DFT results

compound & case & functional & new H–C bond length in the second product [angstrom] & BO_Mayer(H–C) of the new bond in product 2 \\
\hline
the gas-phase reaction Mo(MeCp)(CO)2(NO) + Si(OH)4 → Mo(OSi(OH)3)(CO)2(NO) + MeCpH & second reactant: a molecular model of a silanol, in a model with no Si-H; surface modeled: silica; MeCpH: 1-methylcyclopentadiene & ωB97X-D3(BJ) & 1.11 & 0.92 \\